Relaxed structures from a DFT study of these cases:
- an O vacancy with added H near the interface of SiO2 on Si0.75Ge0.25(001) strained to Si
- an O vacancy near the interface of SiO2 on Si0.75Ge0.25(001) strained to Si

They can include metastable forms and reference structures, such as a clean host or a free molecule. Learned potentials proposed many of the starting structures, and made any amorphous part.

A periodic cell (Ge20H7O68Si113, charge -1), relaxed in r2SCAN:
208
Lattice="10.8886 0 0 0 10.8886 0 0.5327 0.1803 30.2467" pbc="T T T"
O 8.321 2.72 0.243
O 2.81 8.209 0.151
Si 4.4 4.123 0.634
Si 1.656 7.11 0.598
Si 3.928 9.332 0.635
Si 1.279 1.292 0.711
Si 9.141 9.117 0.746
Si 7.244 1.576 0.763
Si 9.436 3.79 0.835
Si 7.448 7.393 0.759
Si 2.811 5.425 1.846
Si 5.576 8.218 1.943
Si 2.819 0.051 1.975
Si 8.315 5.536 1.964
Si 0.092 8.212 1.965
Si 5.676 2.779 2.053
Si 8.286 10.862 2.095
Si 0.039 2.618 2.177
Si 4.209 1.416 3.329
Si 1.495 4.082 3.318
Si 4.199 6.789 3.261
Si 1.462 9.565 3.345
Si 6.993 4.163 3.396
Si 9.694 6.817 3.375
Si 6.847 9.565 3.411
Si 9.606 1.29 3.522
Si 2.87 2.774 4.714
Ge 5.528 5.46 4.745
Si 2.863 8.185 4.657
Si 8.292 8.198 4.712
Ge 5.503 0.036 4.795
Si 8.303 2.769 4.783
Ge 0.133 5.424 4.761
Ge 0.118 10.833 4.844
Ge 1.526 6.85 6.134
Ge 6.939 6.853 6.148
Si 4.146 9.514 6.145
Ge 1.514 1.408 6.155
Ge 6.923 1.426 6.185
Si 4.184 4.094 6.16
Si 9.654 4.073 6.183
Si 9.604 9.489 6.193
Si 8.295 5.443 7.528
Si 2.859 5.462 7.541
Si 5.537 8.207 7.53
Si 10.996 8.17 7.542
Si 2.838 10.889 7.541
Si 11.006 2.737 7.56
Si 5.539 2.776 7.558
Si 8.288 10.897 7.55
Si 4.177 1.4 8.883
Si 9.63 1.381 8.923
Si 1.507 4.083 8.892
Si 6.942 4.099 8.912
Si 4.192 6.846 8.909
Si 9.64 6.805 8.89
Si 1.47 9.534 8.901
Si 6.907 9.549 8.899
Si 8.278 8.175 10.231
Si 8.289 2.749 10.304
Si 2.87 2.76 10.281
Ge 10.991 5.409 10.27
Ge 5.553 5.455 10.296
Si 2.848 8.22 10.284
Ge 5.524 10.928 10.277
Ge 10.991 10.884 10.314
Ge 1.528 1.402 11.706
Ge 6.879 1.427 11.733
Si 4.212 4.08 11.712
Si 9.651 4.063 11.707
Ge 1.508 6.798 11.664
Ge 6.946 6.849 11.707
Si 9.58 9.493 11.65
Si 4.166 9.593 11.694
Si 10.928 8.114 12.986
Si 5.542 8.267 13.029
Si 8.219 10.835 13.02
Si 11.042 2.753 13.092
Si 8.285 5.402 13.069
Si 2.903 5.453 13.076
Si 2.886 10.954 13.149
Si 5.516 2.789 13.195
Si 9.594 1.313 14.285
Si 1.434 9.461 14.257
Si 9.593 6.787 14.415
Si 4.242 6.91 14.387
Si 1.598 4.08 14.456
Si 6.937 4.154 14.532
Si 6.866 9.552 14.482
Si 4.15 1.49 14.65
Si 10.905 10.726 15.55
Si 8.316 2.646 15.744
Ge 11.02 5.438 15.735
Si 2.773 8.197 15.678
Si 8.246 8.14 15.779
Ge 5.63 5.689 15.873
Ge 5.575 10.968 15.984
Si 3.085 3.122 16.078
O 1.067 0.812 16.343
Si 10.071 3.625 16.921
Si 1.698 6.621 17.026
Si 9.47 9.632 17.019
Si 3.973 9.581 17.114
Si 7.389 1.096 17.269
Si 0.772 1.99 17.41
H 2.775 5.644 17.432
O 2.254 2.631 17.469
Si 4.445 4.459 17.468
Ge 6.951 7.058 17.485
O 8.428 10.765 17.565
O 5.811 3.482 17.753
H 3.065 10.463 17.903
H 9.726 4.026 18.296
O 10.043 8.923 18.385
O 1.139 7.195 18.459
Si 5.394 8.501 18.588
O 11.121 1.247 18.752
O 7.272 1.755 18.779
Si 6.658 3.227 19.085
Si 10.673 7.661 19.179
O 9.637 6.412 19.254
O 7.778 4.378 19.352
Si 8.067 5.983 19.411
O 5.998 9.803 19.434
O 4.767 7.519 19.763
Si 10.886 1.271 20.338
O 5.727 3.203 20.399
O 11.089 8.16 20.665
O 9.314 1.206 20.759
O 4.681 0.822 20.877
O 0.631 2.643 20.879
Si 5.651 10.419 20.893
O 7.725 6.408 20.965
O 0.689 10.818 20.959
O 3.22 2.966 21.202
Si 4.704 2.379 21.326
Si 4.554 7.704 21.355
O 1.58 4.998 21.6
Si 10.939 9.469 21.592
O 7.021 10.896 21.59
O 3.028 7.305 21.716
O 4.894 9.249 21.737
Si 8.583 0.242 21.839
Si 1.758 3.375 21.757
O 9.347 9.704 21.825
O 5.507 6.738 22.232
Si 7.005 6.164 22.393
Si 2.311 6.106 22.522
O 5.251 2.552 22.849
O 6.983 4.594 22.825
O 0.77 9.212 23.012
O 8.751 0.91 23.297
O 1.498 2.867 23.27
O 3.446 5.272 23.325
O 1.314 6.721 23.632
O 7.702 6.991 23.606
Si 6.197 3.51 23.746
H 1.959 3.28 24.007
Si 0.654 8.095 24.166
O 10.012 7.784 24.501
O 7.193 2.568 24.603
Si 8.072 1.214 24.716
O 5.309 4.326 24.833
Si 3.911 5.122 24.851
Si 8.576 7.246 24.938
O 7.153 10.826 25.162
O 2.733 4.226 25.529
O 4.064 6.566 25.549
O 1.368 8.632 25.497
O 9.284 1.468 25.758
O 8.723 5.84 25.75
O 7.943 8.388 25.911
O 5.422 8.842 25.949
H 2.835 10.606 26.099
Si 6.864 9.573 26.156
O 0.745 2.706 26.377
Si 4.535 7.664 26.644
Si 2.139 9.443 26.659
Si 2.021 3.588 26.83
Si 10.142 2.256 26.867
O 9.356 3.637 27.221
Si 8.966 5.215 27.224
O 3.233 8.394 27.279
O 3.107 2.643 27.562
O 5.284 4.175 27.639
O 6.907 10.194 27.659
O 1.613 4.804 27.804
O 5.396 6.853 27.762
O 1.079 9.966 27.769
O 10.175 6.059 27.929
O 5.361 1.469 27.962
O 10.345 1.207 28.093
O 7.597 5.381 28.059
Si 4.559 2.844 28.24
Si 6.014 5.464 28.328
Si 6.14 0.256 28.721
Si 0.573 5.553 28.785
Si 11.019 10.786 28.793
O 9.91 9.772 29.412
O 1.38 6.754 29.505
O 5.083 10.227 29.538
H 7.696 7.345 29.569
O 7.211 0.961 29.697
O 4.411 3.141 29.826
O 10.909 4.475 29.845
O 5.758 5.38 29.932
H 2.34 2.429 29.982
O 0.97 0.364 30.087

A periodic cell (Ge20H7O68Si113, charge -1), relaxed in r2SCAN:
208
Lattice="10.8886 0 0 0 10.8886 0 0.5327 0.1803 30.2467" pbc="T T T"
O 2.82 8.203 0.141
O 8.333 2.716 0.239
Si 4.411 4.125 0.638
Si 1.662 7.109 0.592
Si 3.94 9.326 0.622
Si 1.286 1.289 0.704
Si 7.459 7.385 0.747
Si 9.147 9.112 0.738
Si 7.254 1.575 0.761
Si 9.448 3.784 0.832
Si 2.817 5.423 1.84
Si 5.586 8.21 1.93
Si 2.831 0.046 1.96
Si 8.328 5.532 1.954
Si 0.101 8.211 1.958
Si 5.689 2.778 2.05
Si 8.296 10.856 2.088
Si 0.053 2.614 2.171
Si 4.22 1.406 3.315
Si 1.508 4.076 3.311
Si 4.212 6.782 3.25
Si 1.477 9.56 3.334
Si 7.011 4.159 3.388
Si 9.706 6.811 3.364
Si 6.857 9.555 3.398
Si 9.621 1.282 3.512
Si 2.876 8.177 4.643
Si 2.882 2.761 4.699
Ge 0.145 5.416 4.749
Ge 5.544 5.452 4.732
Si 8.302 8.189 4.699
Si 8.319 2.762 4.77
Ge 0.133 10.825 4.832
Ge 5.512 10.914 4.779
Ge 1.528 1.399 6.144
Si 4.204 4.075 6.138
Ge 1.542 6.838 6.117
Ge 6.952 6.843 6.138
Si 4.158 9.503 6.131
Ge 6.936 1.414 6.161
Si 9.669 4.064 6.17
Si 9.616 9.479 6.177
Si 0.132 2.729 7.548
Si 5.555 2.756 7.538
Si 2.882 5.443 7.513
Si 8.309 5.43 7.515
Si 5.548 8.197 7.517
Si 11.008 8.156 7.52
Si 2.852 10.876 7.526
Si 8.298 10.889 7.526
Si 4.199 1.376 8.868
Si 9.637 1.37 8.9
Si 1.535 4.071 8.87
Si 6.955 4.079 8.892
Si 4.207 6.821 8.888
Si 9.657 6.794 8.872
Si 1.479 9.518 8.879
Si 6.921 9.544 8.877
Ge 11.027 5.404 10.241
Si 8.294 8.173 10.203
Si 2.891 2.738 10.258
Si 8.303 2.737 10.288
Ge 5.572 5.434 10.276
Si 2.853 8.189 10.251
Ge 5.538 10.905 10.274
Ge 10.99 10.865 10.284
Si 9.588 9.481 11.637
Ge 1.537 1.37 11.661
Ge 6.897 1.411 11.722
Si 4.228 4.059 11.688
Si 9.694 4.055 11.663
Ge 1.512 6.799 11.661
Ge 6.973 6.839 11.668
Si 4.176 9.531 11.663
Si 11.058 2.721 13.045
Si 2.911 5.436 13.045
Si 8.354 5.424 13.005
Si 10.928 8.112 12.996
Si 5.551 8.208 13.014
Si 8.232 10.815 13.014
Si 2.866 10.878 13.082
Si 5.532 2.776 13.176
Si 9.621 1.303 14.265
Si 1.415 9.446 14.297
Si 1.574 4.082 14.407
Si 7.013 4.173 14.439
Si 9.607 6.799 14.449
Si 4.246 6.855 14.396
Si 4.12 1.398 14.531
Si 6.86 9.514 14.452
Si 10.9 10.755 15.591
Si 8.326 2.666 15.675
Si 2.785 8.156 15.682
Ge 11.052 5.428 15.756
Ge 5.71 5.643 15.839
Si 8.231 8.168 15.811
Si 3.063 3.022 15.939
Ge 5.554 10.953 15.901
O 1.072 0.872 16.34
Si 5.16 3.573 16.748
Si 10.051 3.628 16.925
Si 1.724 6.61 17.081
Si 3.958 9.597 17.079
Si 9.373 9.748 17.07
Si 7.257 1.222 17.156
Si 0.809 2.053 17.418
O 2.293 2.727 17.408
Ge 6.898 7.083 17.505
H 2.762 5.664 17.568
O 8.331 10.906 17.572
H 3.029 10.496 17.822
H 9.643 4.038 18.28
O 5.185 3.87 18.405
O 1.051 7.303 18.407
O 9.92 9.016 18.446
O 7.002 1.927 18.628
Si 5.33 8.533 18.599
O 0.336 1.287 18.772
Si 6.462 3.331 19.233
O 9.585 6.455 19.226
Si 10.595 7.73 19.17
O 7.667 4.426 19.314
Si 8.02 6.014 19.42
O 5.915 9.836 19.451
O 4.721 7.531 19.768
Si 10.937 1.278 20.35
O 9.349 1.215 20.724
O 5.928 3.077 20.727
O 11.036 8.181 20.666
O 0.688 2.632 20.927
Si 5.647 10.407 20.944
O 7.741 6.383 21.002
O 0.716 10.814 20.97
O 4.653 0.789 21.056
O 3.292 2.993 21.263
Si 4.557 7.68 21.373
Si 4.738 2.341 21.516
O 1.609 4.988 21.631
Si 10.948 9.481 21.617
O 7.053 10.894 21.55
Si 8.598 0.293 21.833
Si 1.811 3.369 21.803
O 3.029 7.306 21.751
O 4.954 9.2 21.791
O 9.376 9.765 21.906
O 5.497 6.669 22.209
Si 7.002 6.134 22.421
Si 2.325 6.099 22.559
O 6.991 4.576 22.897
O 0.807 9.191 23.016
O 5.188 2.54 23.07
O 8.702 1.031 23.264
O 1.553 2.857 23.314
O 3.466 5.276 23.363
O 7.672 6.999 23.624
O 1.317 6.702 23.664
Si 6.201 3.53 23.862
H 2.027 3.263 24.047
Si 0.657 8.083 24.177
O 10.004 7.785 24.472
Si 8.082 1.241 24.729
O 7.202 2.6 24.727
O 5.348 4.417 24.92
Si 3.919 5.153 24.896
Si 8.575 7.25 24.937
O 7.187 10.824 25.142
O 1.35 8.614 25.522
O 2.758 4.224 25.555
O 4.021 6.61 25.574
O 9.324 1.45 25.746
O 8.734 5.843 25.745
O 7.959 8.392 25.92
O 5.438 8.855 25.952
Si 6.884 9.583 26.149
H 2.805 10.618 26.053
O 0.756 2.709 26.388
Si 4.536 7.696 26.659
Si 2.132 9.461 26.653
Si 2.03 3.588 26.847
Si 10.152 2.257 26.868
O 9.353 3.633 27.208
Si 8.965 5.212 27.217
O 3.248 8.448 27.294
O 3.106 2.637 27.585
O 6.927 10.214 27.647
O 5.271 4.182 27.655
O 1.621 4.812 27.808
O 5.393 6.864 27.767
O 1.081 9.993 27.765
O 10.172 6.052 27.931
O 5.367 1.473 27.966
O 7.592 5.38 28.045
O 10.341 1.219 28.105
Si 4.561 2.844 28.253
Si 6.012 5.472 28.329
Si 6.151 0.26 28.717
Si 0.575 5.555 28.785
Si 11.015 10.794 28.795
O 9.91 9.768 29.403
O 1.377 6.76 29.503
O 5.1 10.217 29.525
H 7.711 7.337 29.557
O 7.218 0.962 29.696
O 4.42 3.135 29.841
O 10.921 4.471 29.843
O 5.765 5.385 29.935
H 2.342 2.416 29.964
O 0.96 0.36 30.097

A periodic cell (Ge20H7O68Si113, charge +1), relaxed in r2SCAN:
208
Lattice="10.8886 0 0 0 10.8886 0 0.5327 0.1803 30.2467" pbc="T T T"
O 8.329 2.717 0.248
O 2.817 8.206 0.151
Si 4.411 4.121 0.635
Si 1.659 7.11 0.591
Si 3.94 9.326 0.622
Si 1.287 1.29 0.71
Si 9.148 9.112 0.744
Si 7.254 1.572 0.761
Si 9.445 3.787 0.831
Si 7.457 7.386 0.757
Si 2.815 5.422 1.84
Si 5.583 8.21 1.938
Si 2.831 0.047 1.967
Si 8.324 5.532 1.965
Si 0.099 8.211 1.966
Si 5.687 2.776 2.055
Si 8.295 10.857 2.094
Si 0.048 2.616 2.175
Si 4.216 1.412 3.323
Si 1.501 4.08 3.312
Si 4.204 6.783 3.254
Si 1.473 9.563 3.342
Si 7.001 4.16 3.398
Si 9.701 6.815 3.374
Si 6.852 9.559 3.403
Si 9.613 1.287 3.517
Si 2.872 2.769 4.704
Ge 5.53 5.456 4.742
Si 2.871 8.178 4.651
Si 8.296 8.197 4.705
Ge 5.507 0.028 4.785
Si 8.311 2.764 4.78
Ge 0.139 5.417 4.756
Ge 0.123 10.83 4.839
Ge 1.516 1.407 6.149
Ge 1.534 6.839 6.126
Ge 6.941 6.852 6.141
Si 4.153 9.508 6.137
Ge 6.926 1.417 6.172
Si 4.182 4.087 6.152
Si 9.66 4.069 6.178
Si 9.606 9.487 6.187
Si 5.537 2.763 7.54
Si 8.298 5.441 7.517
Si 2.861 5.451 7.543
Si 5.541 8.203 7.528
Si 10.998 8.159 7.523
Si 2.839 10.88 7.526
Si 8.286 10.893 7.545
Si 11.01 2.736 7.559
Si 4.178 1.387 8.867
Si 9.629 1.38 8.915
Si 1.5 4.079 8.905
Si 6.933 4.094 8.886
Si 4.201 6.835 8.906
Si 9.644 6.803 8.88
Si 1.471 9.518 8.878
Si 6.911 9.544 8.901
Si 8.291 8.169 10.227
Si 2.872 2.738 10.271
Si 8.276 2.76 10.278
Ge 5.569 5.445 10.292
Ge 10.986 5.42 10.283
Si 2.842 8.203 10.266
Ge 5.516 10.923 10.273
Ge 10.984 10.857 10.285
Ge 1.521 1.36 11.673
Ge 6.881 1.435 11.706
Si 4.207 4.074 11.689
Si 9.605 4.086 11.697
Ge 1.503 6.815 11.681
Ge 6.974 6.833 11.706
Si 9.589 9.485 11.652
Si 4.159 9.563 11.674
Si 10.98 2.706 12.989
Si 10.934 8.13 13.028
Si 5.554 8.242 12.994
Si 8.213 10.839 12.986
Si 2.903 5.439 13.061
Si 8.308 5.443 13.146
Si 2.839 10.874 13.132
Si 5.526 2.805 13.171
Si 9.591 1.302 14.254
Si 1.463 4.063 14.319
Si 4.264 6.893 14.37
Si 1.411 9.432 14.376
Si 6.879 9.537 14.423
Si 4.208 1.367 14.528
Si 9.652 6.829 14.524
Si 6.94 4.14 14.569
Si 10.928 10.838 15.611
Si 8.37 2.654 15.724
Si 2.813 8.125 15.737
Si 2.795 2.795 15.78
Ge 11.096 5.397 15.823
Si 8.312 8.295 15.81
Ge 5.766 5.821 15.906
Ge 5.589 10.905 15.922
H 3.872 3.94 16.044
O 1.101 1.061 16.261
Si 10.034 3.658 17.032
Si 1.912 6.446 17.135
Si 3.946 9.619 17.105
Si 9.464 9.824 17.132
Si 7.284 1.182 17.178
Si 4.061 4.997 17.28
O 2.319 2.775 17.393
Si 0.807 2.103 17.494
Ge 6.976 7.279 17.512
O 8.379 10.946 17.721
H 2.994 10.549 17.778
O 6.648 2.118 18.365
H 9.579 4.034 18.38
O 4.81 4.106 18.418
O 10.126 8.938 18.353
O 1.186 7.056 18.477
Si 5.342 8.61 18.625
O 0.395 1.232 18.782
Si 6.188 3.498 19.084
O 7.415 4.567 19.077
Si 10.702 7.627 19.145
O 9.598 6.421 19.152
Si 8.004 6.076 19.372
O 5.941 9.891 19.467
O 4.748 7.545 19.738
Si 10.941 1.235 20.373
O 5.78 3.163 20.588
O 11.092 8.122 20.63
O 9.344 1.159 20.696
O 0.653 2.614 20.925
O 4.657 0.809 21.025
O 7.788 6.336 20.967
Si 5.646 10.428 20.977
O 0.721 10.766 20.962
O 3.228 2.96 21.27
Si 4.569 7.672 21.362
Si 4.698 2.362 21.483
O 1.589 4.978 21.645
Si 10.952 9.418 21.595
O 7.051 10.9 21.586
O 3.049 7.259 21.71
Si 8.616 0.234 21.835
Si 1.761 3.359 21.832
O 4.935 9.201 21.77
O 9.363 9.685 21.809
O 5.542 6.668 22.152
Si 7.038 6.118 22.402
Si 2.347 6.076 22.568
O 7.011 4.557 22.845
O 5.231 2.542 22.996
O 0.789 9.148 22.998
O 8.793 0.93 23.271
O 1.491 2.847 23.332
O 3.499 5.244 23.343
O 7.701 6.979 23.598
O 1.373 6.701 23.683
Si 6.238 3.51 23.826
H 1.944 3.251 24.081
Si 0.67 8.064 24.191
O 10.023 7.73 24.47
O 7.254 2.562 24.641
Si 8.128 1.2 24.718
O 5.375 4.371 24.891
Si 3.948 5.121 24.886
Si 8.585 7.222 24.938
O 7.208 10.807 25.136
O 2.774 4.21 25.546
O 4.071 6.582 25.547
O 1.349 8.641 25.516
O 9.351 1.436 25.744
O 8.714 5.815 25.743
O 7.971 8.377 25.902
O 5.45 8.842 25.944
Si 6.896 9.568 26.148
H 2.831 10.612 26.084
O 0.768 2.713 26.387
Si 4.554 7.674 26.647
Si 2.148 9.452 26.666
Si 10.169 2.247 26.871
Si 2.046 3.585 26.852
O 9.355 3.614 27.21
Si 8.969 5.194 27.22
O 3.252 8.408 27.274
O 3.119 2.63 27.585
O 6.936 10.202 27.645
O 5.285 4.173 27.653
O 1.641 4.808 27.815
O 5.409 6.853 27.761
O 1.102 9.971 27.789
O 10.185 6.039 27.911
O 5.38 1.465 27.966
O 10.363 1.208 28.105
O 7.607 5.37 28.064
Si 4.574 2.835 28.253
Si 6.024 5.463 28.332
Si 6.16 0.249 28.715
Si 0.581 5.552 28.78
Si 11.03 10.784 28.803
O 9.917 9.766 29.414
O 1.373 6.76 29.507
O 5.107 10.21 29.529
H 7.707 7.332 29.569
O 7.224 0.949 29.703
O 4.431 3.127 29.843
O 10.917 4.477 29.846
O 5.765 5.383 29.939
H 2.345 2.423 29.977
O 0.965 0.355 30.113

A periodic cell (Ge20H7O68Si113, net moment 1 μB), relaxed in r2SCAN:
208
Lattice="10.8886 0 0 0 10.8886 0 0.5327 0.1803 30.2467" pbc="T T T"
O 2.82 8.2 0.15
O 8.333 2.712 0.246
Si 4.407 4.121 0.639
Si 1.661 7.106 0.594
Si 3.94 9.323 0.626
Si 1.284 1.284 0.709
Si 9.145 9.106 0.742
Si 7.254 1.571 0.762
Si 9.448 3.782 0.835
Si 7.456 7.381 0.753
Si 2.816 5.42 1.844
Si 5.585 8.206 1.936
Si 2.831 0.043 1.964
Si 8.326 5.528 1.959
Si 0.099 8.207 1.961
Si 5.687 2.774 2.051
Si 8.296 10.852 2.091
Si 0.053 2.613 2.176
Si 4.22 1.404 3.318
Si 1.507 4.074 3.315
Si 4.21 6.778 3.254
Si 1.476 9.556 3.336
Si 7.008 4.154 3.391
Si 9.705 6.808 3.368
Si 6.856 9.552 3.402
Si 9.619 1.279 3.514
Si 2.875 8.174 4.646
Si 2.882 2.76 4.702
Ge 5.542 5.448 4.735
Si 8.302 8.187 4.702
Si 8.317 2.758 4.772
Ge 0.143 5.413 4.753
Ge 0.131 10.822 4.834
Ge 5.512 10.912 4.782
Ge 1.526 1.396 6.144
Si 4.202 4.074 6.143
Ge 1.54 6.835 6.12
Ge 6.951 6.84 6.138
Si 4.158 9.501 6.132
Ge 6.935 1.411 6.165
Si 9.668 4.061 6.172
Si 9.616 9.476 6.18
Si 11.019 2.725 7.549
Si 5.555 2.754 7.544
Si 2.878 5.442 7.519
Si 8.308 5.429 7.515
Si 5.548 8.194 7.518
Si 11.008 8.153 7.523
Si 2.85 10.873 7.525
Si 8.297 10.885 7.53
Si 4.193 1.375 8.867
Si 9.638 1.367 8.903
Si 1.529 4.068 8.874
Si 6.956 4.08 8.894
Si 4.208 6.821 8.89
Si 9.656 6.791 8.874
Si 1.48 9.515 8.879
Si 6.923 9.538 8.881
Ge 11.023 5.402 10.248
Si 8.296 8.167 10.209
Si 2.886 2.735 10.26
Si 8.304 2.738 10.287
Ge 5.574 5.437 10.278
Si 2.854 8.189 10.253
Ge 5.535 10.905 10.267
Ge 10.992 10.861 10.286
Si 9.593 9.477 11.64
Ge 1.536 1.366 11.668
Ge 6.894 1.412 11.711
Si 4.226 4.059 11.682
Si 9.688 4.053 11.673
Ge 1.512 6.798 11.662
Ge 6.975 6.834 11.679
Si 4.177 9.537 11.66
Si 11.051 2.714 13.05
Si 2.913 5.43 13.043
Si 8.358 5.425 13.029
Si 10.933 8.11 13
Si 5.558 8.222 13.009
Si 8.227 10.819 13
Si 2.863 10.871 13.089
Si 5.529 2.779 13.168
Si 9.61 1.293 14.262
Si 1.42 9.437 14.306
Si 1.562 4.084 14.401
Si 4.24 6.873 14.376
Si 6.872 9.525 14.448
Si 4.148 1.378 14.527
Si 7.011 4.157 14.454
Si 9.621 6.798 14.463
Si 10.91 10.76 15.591
Si 8.355 2.664 15.696
Si 2.79 8.153 15.699
Ge 11.062 5.427 15.781
Ge 5.806 5.772 15.805
Si 8.262 8.196 15.81
Si 3.005 2.939 15.914
Ge 5.565 10.935 15.915
O 1.072 0.906 16.318
Si 4.916 3.892 16.735
Si 10.064 3.635 16.962
Si 1.739 6.603 17.103
Si 3.954 9.6 17.094
Si 9.42 9.744 17.085
Si 7.301 1.174 17.165
Si 0.806 2.041 17.446
O 2.303 2.696 17.423
Ge 6.941 7.151 17.533
H 2.785 5.65 17.566
O 8.37 10.896 17.61
H 3.02 10.511 17.814
H 9.647 4.033 18.317
O 5.142 3.898 18.361
O 1.079 7.273 18.441
O 9.957 8.991 18.444
O 6.929 1.956 18.556
Si 5.33 8.555 18.62
O 0.33 1.25 18.776
Si 6.423 3.353 19.196
O 7.625 4.445 19.249
O 9.597 6.439 19.23
Si 10.618 7.71 19.195
Si 8.029 6.019 19.427
O 5.921 9.855 19.458
O 4.734 7.535 19.772
Si 10.931 1.268 20.363
O 9.341 1.21 20.726
O 5.884 3.1 20.678
O 11.041 8.173 20.685
O 0.682 2.635 20.904
O 4.646 0.799 21.04
O 7.746 6.358 21.003
Si 5.642 10.419 20.958
O 0.711 10.809 20.985
O 3.275 2.998 21.25
Si 4.558 7.682 21.383
Si 4.72 2.35 21.504
O 1.599 4.993 21.631
Si 10.942 9.476 21.637
O 7.046 10.912 21.559
O 3.031 7.3 21.744
Si 8.596 0.29 21.846
Si 1.796 3.375 21.8
O 4.948 9.206 21.79
O 9.363 9.754 21.894
O 5.507 6.674 22.206
Si 7.006 6.126 22.433
Si 2.324 6.098 22.564
O 6.987 4.565 22.89
O 5.195 2.54 23.044
O 0.795 9.193 23.035
O 8.716 1.018 23.276
O 1.535 2.849 23.302
O 3.466 5.271 23.359
O 7.68 6.989 23.626
O 1.324 6.708 23.669
Si 6.199 3.521 23.862
H 1.985 3.257 24.049
Si 0.656 8.08 24.196
O 10.005 7.77 24.483
Si 8.083 1.23 24.739
O 7.198 2.586 24.718
O 5.34 4.401 24.915
Si 3.913 5.144 24.897
Si 8.575 7.239 24.95
O 7.187 10.813 25.141
O 2.747 4.217 25.548
O 1.348 8.612 25.537
O 4.023 6.6 25.574
O 9.319 1.444 25.759
O 8.725 5.831 25.753
O 7.957 8.383 25.924
O 5.436 8.846 25.95
H 2.809 10.612 26.066
Si 6.881 9.574 26.153
O 0.753 2.704 26.39
Si 4.537 7.687 26.661
Si 2.137 9.456 26.668
Si 2.028 3.582 26.849
Si 10.151 2.251 26.878
O 9.352 3.626 27.219
Si 8.964 5.204 27.228
O 3.25 8.437 27.301
O 3.107 2.634 27.582
O 6.924 10.209 27.649
O 5.273 4.177 27.658
O 1.622 4.806 27.811
O 5.397 6.858 27.767
O 1.09 9.987 27.784
O 10.173 6.048 27.934
O 5.367 1.469 27.971
O 10.345 1.213 28.114
O 7.594 5.374 28.06
Si 4.56 2.84 28.255
Si 6.012 5.466 28.334
Si 6.15 0.256 28.72
Si 0.576 5.552 28.787
Si 11.015 10.788 28.806
O 9.908 9.761 29.409
O 1.378 6.756 29.506
O 5.101 10.214 29.532
H 7.707 7.332 29.564
O 7.22 0.955 29.7
O 4.415 3.133 29.843
O 10.922 4.47 29.849
O 5.76 5.383 29.94
H 2.339 2.406 29.963
O 0.949 0.352 30.117
